Simulation summary

Calculations on trigonal Nb₂C (diniobium carbide) (P3̄m1) (pressure: 12 GPa) with PBE yield a (V − V0)/V0 of -4.780 %.
Calculations on monoclinic Bi₂AlFeO₆ (Cm) (with the lattice vectors of Bi₂RuFeO₆) with revTPSS yield a highest spin magnetic moment among all atomic sites of 4.008 μB.